Computed values

| Crystal | System | Theory | Remark | Molecular adsorption energy (negative if bound) [eV] |
|---|---|---|---|---|
| (0001) face of 4H-SiC with a single hydrogen atom on every outermost silicon | aniline adsorbed, in-plane cell area 0.98 nm² | r²SCAN+rVV10 | not checked against measurements; on the hexagonally stacked one of this polytype's two terraces | -0.46 |
| amorphous Al₂O₃ with 7.2 OH per 100 Å² of surface | C6H6 adsorbed, in-plane cell area 1.11 nm² | ωB97M-V//r²SCAN+rVV10 | not checked against measurements; includes a surface proton's move; one patch of a glass that a learned potential made; the slab has a lower form | -0.72 |
| amorphous SiO2 with 4.1 OH per nm² | 1,2,4-triazole adsorbed, 1.45 nm² cell | optB88-vdW//r²SCAN+rVV10 | not checked against measurements; one patch of a glass that a learned potential made; the slab has a lower form | -1.33 |
| bare Pt(111) surface | MoO2Cl2 adsorbed, in-plane cell area 1.07 nm² | r²SCAN+rVV10 | its electronic state is in doubt; the adsorbed molecule has a nearly broken bond | -1.71 |
| bare W(110) | WOCl4 adsorbed, 1.13 nm² cell | RPBE//r²SCAN+rVV10 | not checked against measurements; the adsorbed molecule has a nearly broken bond | -2.63 |
| monoclinic HfO₂(-111) hydroxylated to 2.3 OH/nm² at terminal sites and 2.3 OH/nm² at bridging sites | (dimethylamino)trimethylsilane adsorbed, in-plane cell area 1.31 nm² | rev-vdW-DF2//r²SCAN+rVV10 | not checked against measurements | -0.98 |
| bare Ru(0001) surface | (cyclopentadienyl)tris(dimethylamido)hafnium adsorbed on a full inhibitor layer of ethanol (bound by EtOH → C2H5O* + ½ H2; 5.7 per nm²), less one molecule per cell,, in-plane cell area 1.57 nm² | r²SCAN+rVV10 | not checked against measurements | -0.70 |
| amorphous Ta2O5 with 4.7 OH per nm² | tricarbonyl(trimethylenemethane)ruthenium adsorbed on a full inhibitor layer of butanethiol (bound by BuSH + OH* → C4H9S* + H2O; 3.1 per nm²), 1.27 nm² cell | optB88-vdW//r²SCAN+rVV10 | not checked against measurements; one patch of a glass that a learned potential made; the slab has a lower form | -0.85 |
| bare Cu(111) | tetrakis(dimethylamido)hafnium adsorbed on a full inhibitor layer of butylamine (bound by BuNH2 → C4H10N* + ½ H2; 6.1 per nm²), 1.48 nm² cell | optB88-vdW//r²SCAN+rVV10 | not checked against measurements | -0.65 |
| β-Si₃N₄(0001) with 6.0 OH/nm² and 6.0 NH/nm² | bis(2,4-dimethylpentadienyl)ruthenium adsorbed, in-plane cell area 1.50 nm² | optB88-vdW//r²SCAN+rVV10 | not checked against measurements; the slab has a lower form | -1.03 |
| amorphous TiO₂ with 4.1 OH per 100 Å² of surface | bis(ethylcyclopentadienyl)ruthenium adsorbed on a full inhibitor layer of butylphosphonic acid (bound by BuPO3H2 + OH* → PC4H10O3* + H2O; 3.4 per nm²), in-plane cell area 1.46 nm² | r²SCAN+rVV10 | not checked against measurements; one patch of a glass that a learned potential made | -0.89 |
| hydroxylated ZrO₂(-111) in the monoclinic phase, with 4.5 bridging OH/nm² | MoO2Cl2 adsorbed on a full inhibitor layer of acetic acid (bound by AcOH + OH* → C2H3O2* + H2O; 4.5 per nm²), in-plane cell area 1.33 nm² | optB88-vdW//r²SCAN+rVV10 | not checked against measurements; includes a rearrangement of the surface | -1.61 |